DFT results

hydroxylated monoclinic ZrO2(-111), with 4.5 bridging OH per nm², methoxo(methyl)bis(methylcyclopentadienyl)hafnium adsorbed, 1.33 nm² cell / r2SCAN+rVV10 (remark: includes a rearrangement of the surface) / closest approach of the molecule's O to any surface Zr atom 2.23 Å / closest approach of the molecule's Hf to any surface O atom 2.26 Å / maximum adsorption-induced Hf–O bond stretching in the molecule 15 % / net Bader charge on the adsorbed molecule 0.02 e